| Formula | System | Method | Remark | Bader charge of Hf (ground state) [e] | Bader charge of Hf (with the core hole, counting its charge) [e] |
|---|---|---|---|---|---|
| amorphous HfO₂ bearing 6.7 fluorine atoms per square nanometer | surface Hf atom (bonded to 5 O and F, and to O of the adsorbate; 3.4 Å below the adsorbate-free surface's top heavy atom) beside intact adsorbed MoO2Cl2, adsorbed at an areal density of 0.84/nm² | r2SCAN on r2SCAN+rVV10 geometries | one small patch, and a learned potential made the glass; the surface is metastable, as it has a lower form; at best metastable, as a reacted form is lower | 2.65 | 2.81 |